First-principles data

[r²SCAN+rVV10] Nb2MoTe6 (#12): ⟨d_NN⟩ (Nb site, 8-fold coordination) = 2.902 Å
[r²SCAN] Ta7Nb (C2/m): ⟨d_NN⟩ (Nb site, 8-fold coordination) = 2.851 Å